Computed values

ZrSn₃S₈ (space group P3̄m1, No. 164) / PET-MAD-S 1.6+D3(BJ) (machine-learned potential) / modulus of rigidity (Hill average): 22.24 GPa / Young's modulus (Voigt–Reuss–Hill average): 55.78 GPa / elastic constant C11: 123.4 GPa / elastic constant C12: 38.39 GPa / elastic constant C13: 13.07 GPa / elastic constant C33: 35.40 GPa
TiWTa₄Al₁₈ (space group Cmmm, No. 65) / EAM (force field) / modulus of rigidity (Hill average): 16.56 GPa / Young's modulus (Voigt–Reuss–Hill average): 44.29 GPa / Γ-point frequency of the computational cell's topmost phonon branch: 312.2 cm-1 / formation energy referenced to the Fmmm phases of TiTa₂Al₉ and WTa₂Al₉: -1.164 meV atom⁻¹
Cs₂PbGeCl₆ (space group Fm3̄m, No. 225) / SevenNet-0+D3(BJ) (machine-learned potential) / modulus of rigidity (Hill average): 9.73 GPa / Young's modulus (Voigt–Reuss–Hill average): 26.01 GPa / Γ-point frequency of the computational cell's topmost phonon branch: 265.6 cm-1 / Voigt-Reuss-Hill Poisson ratio ν_VRH: 0.337 / polycrystalline longitudinal elastic wave velocity vl: 3.210 km/s / polycrystalline transverse sound velocity: 1.593 km/s
BaLa₂HfO₆ (space group P2₁/c, No. 14) / SevenNet-l3i5+D3(BJ) (machine-learned potential) / modulus of rigidity (Hill average): 47.64 GPa / Young's modulus (Voigt–Reuss–Hill average): 124.6 GPa / Voigt-Reuss-Hill Poisson ratio ν_VRH: 0.308 / polycrystalline longitudinal elastic wave velocity vl: 4.962 km/s / polycrystalline transverse sound velocity: 2.614 km/s / θD from the mean sound velocity: 342.3 K
NiCuSe₂S₂ (space group P2/m, No. 10) / PET-OMat-S (machine-learned potential) / modulus of rigidity (Hill average): 16.01 GPa / Young's modulus (Voigt–Reuss–Hill average): 45.01 GPa
Au₂Cu₂InSn (space group I4mm, No. 107) / PET-MAD-S 1.6 (machine-learned potential) / modulus of rigidity (Hill average): 22.67 GPa / Young's modulus (Voigt–Reuss–Hill average): 63.05 GPa / elastic constant C11: 112.9 GPa / elastic constant C12: 77.73 GPa / elastic constant C13: 88.26 GPa / elastic constant C33: 145.7 GPa
Sc9B3In2Sn (space group P-3m1) / SevenNet-0 (machine-learned potential) / modulus of rigidity (Hill average): 15.40 GPa / Young's modulus (Voigt–Reuss–Hill average): 43.14 GPa / Γ-point frequency of the computational cell's topmost phonon branch: 505.6 cm-1 / formation energy referenced to the Pm3̄m phases of Sc₃BIn and Sc₃BSn: 2.704 meV atom⁻¹ / Voigt-Reuss-Hill Poisson ratio ν_VRH: 0.401 / polycrystalline longitudinal elastic wave velocity vl: 4.694 km/s
CoNi2Si3Ge3 (space group Imm2) / MACE-MPA-0 (machine-learned potential) / modulus of rigidity (Hill average): 43.47 GPa / Young's modulus (Voigt–Reuss–Hill average): 118.0 GPa / Γ-point frequency of the computational cell's topmost phonon branch: 307.3 cm-1 / formation energy referenced to the Immm phases of CoNi₂Si₆ and CoNi₂Ge₆: 44.08 meV atom⁻¹ / Voigt-Reuss-Hill Poisson ratio ν_VRH: 0.358 / polycrystalline longitudinal elastic wave velocity vl: 5.672 km/s
PtPdSi₂ (space group Pmn2₁, No. 31) / PET-OMAD-S (machine-learned potential) / modulus of rigidity (Hill average): 63.95 GPa / Young's modulus (Voigt–Reuss–Hill average): 170.8 GPa / Voigt-Reuss-Hill Poisson ratio ν_VRH: 0.335 / polycrystalline longitudinal elastic wave velocity vl: 5.053 km/s / polycrystalline transverse sound velocity: 2.517 km/s / θD from the mean sound velocity: 343.2 K
In₄AsSb₂P (space group Pm, No. 6) / PET-OMat-S+D3(BJ) (machine-learned potential) / modulus of rigidity (Hill average): 20.24 GPa / Young's modulus (Voigt–Reuss–Hill average): 53.31 GPa / Γ-point frequency of the computational cell's topmost phonon branch: 285.5 cm-1 / formation energy referenced to the Amm2 phases of In₄AsSb₃ and In₄AsP₃: 28.71 meV atom⁻¹ / Voigt-Reuss-Hill Poisson ratio ν_VRH: 0.317 / calculated Vickers hardness (empirical relation): 3.056 GPa
In₂PO₅ (space group P1̄, No. 2) / DFT (PBE) / modulus of rigidity (Hill average): 43.36 GPa / Young's modulus (Voigt–Reuss–Hill average): 110.3 GPa / Voigt-Reuss-Hill Poisson ratio ν_VRH: 0.272 / polycrystalline longitudinal elastic wave velocity vl: 5.074 km/s / polycrystalline transverse sound velocity: 2.838 km/s / θD from the mean sound velocity: 398.7 K
HfZr₇C₈ (space group C2/m, No. 12) / PET-OMat-S (machine-learned potential) / modulus of rigidity (Hill average): 156.7 GPa / Young's modulus (Voigt–Reuss–Hill average): 379.9 GPa / Γ-point frequency of the computational cell's topmost phonon branch: 661.9 cm-1 / Voigt-Reuss-Hill Poisson ratio ν_VRH: 0.212 / polycrystalline longitudinal elastic wave velocity vl: 7.670 km/s / polycrystalline transverse sound velocity: 4.634 km/s
Ga₄Sb₂AsP (space group P4̄2m, No. 111) / PET-OMat-S (machine-learned potential) / modulus of rigidity (Hill average): 34.24 GPa / Young's modulus (Voigt–Reuss–Hill average): 84.48 GPa / Γ-point frequency of the computational cell's topmost phonon branch: 296.6 cm-1 / formation energy referenced to the P4̄3m phases of Ga₄As₃P and Ga₄Sb₃P: 17.21 meV atom⁻¹ / Voigt-Reuss-Hill Poisson ratio ν_VRH: 0.234 / calculated Vickers hardness (empirical relation): 5.170 GPa
La₂ScS₃ (space group Immm, No. 71) / SevenNet-l3i5 (machine-learned potential) / modulus of rigidity (Hill average): 33.73 GPa / Young's modulus (Voigt–Reuss–Hill average): 89.89 GPa / Γ-point frequency of the computational cell's topmost phonon branch: 289.3 cm-1 / formation energy referenced to the Fm3̄m phases of LaS and ScS: 42.57 meV atom⁻¹ / Voigt-Reuss-Hill Poisson ratio ν_VRH: 0.333 / polycrystalline longitudinal elastic wave velocity vl: 5.136 km/s
YNbO₄ (space group P2/c, No. 13) / SevenNet-0 (machine-learned potential) / modulus of rigidity (Hill average): 56.34 GPa / Young's modulus (Voigt–Reuss–Hill average): 148.2 GPa / Voigt-Reuss-Hill Poisson ratio ν_VRH: 0.316
SnSi5C6 (space group P3m1) / PET-MAD-S 1.6 (machine-learned potential) / modulus of rigidity (Hill average): 151.2 GPa / Young's modulus (Voigt–Reuss–Hill average): 360.3 GPa / elastic constant C11: 426.2 GPa / elastic constant C12: 92.06 GPa / elastic constant C13: 58.10 GPa / elastic constant C33: 482.5 GPa
In₂Al₂P₃As (space group Cmm2, No. 35) / PBE+D3(BJ)-ATM / modulus of rigidity (Hill average): 36.45 GPa / Young's modulus (Voigt–Reuss–Hill average): 93.72 GPa / Voigt-Reuss-Hill Poisson ratio ν_VRH: 0.285 / calculated Vickers hardness (empirical relation): 5.504 GPa / polycrystalline longitudinal elastic wave velocity vl: 5.508 km/s / polycrystalline transverse sound velocity: 3.018 km/s
rock-salt GaAs (space group Fm3̄m, No. 225) / PET-MAD-S 1.6 (machine-learned potential) / modulus of rigidity (Hill average): 35.39 GPa / Young's modulus (Voigt–Reuss–Hill average): 92.79 GPa / elastic constant C11: 166.2 GPa / elastic constant C12: 39.68 GPa / elastic constant C44: 23.49 GPa; vs measured: GaAs (F-43m): shear modulus 47 GPa (polycrystal, 298 K), Young's modulus 116 GPa
TbYNi4 (space group F-43m) / PET-OMat-S (machine-learned potential) / modulus of rigidity (Hill average): 45.85 GPa / Young's modulus (Voigt–Reuss–Hill average): 121.7 GPa / elastic constant C11: 164.2 GPa / elastic constant C12: 93.71 GPa / elastic constant C44: 54.69 GPa
ZnSnO₃ (space group C2/m, No. 12) / SevenNet-0 (machine-learned potential) / modulus of rigidity (Hill average): 41.95 GPa / Young's modulus (Voigt–Reuss–Hill average): 112.2 GPa
InGaSe2 (space group P63mc) / PET-MAD-S 1.6+D3(BJ) (machine-learned potential) / modulus of rigidity (Hill average): 17.03 GPa / Young's modulus (Voigt–Reuss–Hill average): 43.02 GPa / elastic constant C11: 80.58 GPa / elastic constant C12: 23.75 GPa / elastic constant C13: 11.05 GPa / elastic constant C33: 39.88 GPa
HfZrTa4Nb6N12 (space group Cm) / SevenNet-l3i5 (machine-learned potential) / modulus of rigidity (Hill average): 145.4 GPa / Young's modulus (Voigt–Reuss–Hill average): 377.2 GPa / Γ-point frequency of the computational cell's topmost phonon branch: 674.4 cm-1 / formation energy referenced to the Pm phases of HfTa₂Nb₃N₆ and ZrTa₂Nb₃N₆: -0.701 meV atom⁻¹
IrPd₂NiGe₂ (space group P4̄m2, No. 115) / PET-OMat-S (machine-learned potential) / modulus of rigidity (Hill average): 41.01 GPa / Young's modulus (Voigt–Reuss–Hill average): 113.4 GPa / elastic constant C11: 196.8 GPa / elastic constant C12: 132.3 GPa / elastic constant C13: 130.7 GPa / elastic constant C33: 295.7 GPa
SiGe₂C₅ (space group I4̄2m, No. 121) / DFT (PBEsol) / modulus of rigidity (Hill average): 195.7 GPa / Young's modulus (Voigt–Reuss–Hill average): 459.7 GPa / formation energy referenced to the P4̄m2 phases of Si₃Ge and GeC₃: -250.3 meV atom⁻¹
HfVO₄ (space group P2₁/c, No. 14) / PET-OMat-S (machine-learned potential) / modulus of rigidity (Hill average): 100.3 GPa / Young's modulus (Voigt–Reuss–Hill average): 259.8 GPa / Voigt-Reuss-Hill Poisson ratio ν_VRH: 0.295 / polycrystalline longitudinal elastic wave velocity vl: 6.989 km/s / polycrystalline transverse sound velocity: 3.768 km/s / θD from the mean sound velocity: 554.9 K
Al₂InGaP₄ (space group Pm, No. 6) / r2SCAN meta-GGA / modulus of rigidity (Hill average): 46.39 GPa / Young's modulus (Voigt–Reuss–Hill average): 117.3 GPa / formation energy referenced to the Pm phases of In₃GaP₄ and Al₃GaP₄: 9.493 meV atom⁻¹ / Voigt-Reuss-Hill Poisson ratio ν_VRH: 0.265 / calculated Vickers hardness (empirical relation): 7.005 GPa / polycrystalline longitudinal elastic wave velocity vl: 6.463 km/s
SiGe₃C₂O₂S₂ (space group P1, No. 1) / MACE-MPA-0 (machine-learned potential) / modulus of rigidity (Hill average): 31.22 GPa / Young's modulus (Voigt–Reuss–Hill average): 75.60 GPa / Γ-point frequency of the computational cell's topmost phonon branch: 803.6 cm-1 / formation energy referenced to the Cc phases of Ge₂COS and Si₂COS: -1.684 meV atom⁻¹ / Voigt-Reuss-Hill Poisson ratio ν_VRH: 0.211 / polycrystalline longitudinal elastic wave velocity vl: 4.926 km/s
Sn₄GeSi₃ (space group Pmm2, No. 25) / DFT (PBE) / modulus of rigidity (Hill average): 30.76 GPa / Young's modulus (Voigt–Reuss–Hill average): 76.94 GPa / Voigt-Reuss-Hill Poisson ratio ν_VRH: 0.251 / calculated Vickers hardness (empirical relation): 4.645 GPa
Ca3Ag3AsP2 (space group P-6) / SevenNet-0 (machine-learned potential) / modulus of rigidity (Hill average): 22.97 GPa / Young's modulus (Voigt–Reuss–Hill average): 61.52 GPa / Γ-point frequency of the computational cell's topmost phonon branch: 213.0 cm-1 / formation energy referenced to the P6̄2m phases of CaAgAs and CaAgP: 6.941 meV atom⁻¹ / Voigt-Reuss-Hill Poisson ratio ν_VRH: 0.339 / polycrystalline longitudinal elastic wave velocity vl: 4.275 km/s
In₆SbAs₄P (space group Cm, No. 8) / DFT (PBEsol) / modulus of rigidity (Hill average): 24.85 GPa / Young's modulus (Voigt–Reuss–Hill average): 64.70 GPa / Γ-point frequency of the computational cell's topmost phonon branch: 301.3 cm-1 / formation energy referenced to the Cmc21 phases of In₃As₂P and In₃SbAs₂: 6.656 meV atom⁻¹ / Voigt-Reuss-Hill Poisson ratio ν_VRH: 0.301 / calculated Vickers hardness (empirical relation): 3.753 GPa
RhCo (space group P6̄m2, No. 187) / MACE-MPA-0 (machine-learned potential) / modulus of rigidity (Hill average): 116.7 GPa / Young's modulus (Voigt–Reuss–Hill average): 298.7 GPa / elastic constant C11: 406.7 GPa / elastic constant C12: 157.3 GPa / elastic constant C13: 125.9 GPa / elastic constant C33: 406.1 GPa
MgCdGe₂As₄ (space group I4̄, No. 82) / PET-OMat-S (machine-learned potential) / modulus of rigidity (Hill average): 25.81 GPa / Young's modulus (Voigt–Reuss–Hill average): 66.09 GPa / Γ-point frequency of the computational cell's topmost phonon branch: 277.7 cm-1 / formation energy referenced to the I4̄2d phases of CdGeAs₂ and MgGeAs₂: -0.903 meV atom⁻¹ / Voigt-Reuss-Hill Poisson ratio ν_VRH: 0.280 / polycrystalline longitudinal elastic wave velocity vl: 4.263 km/s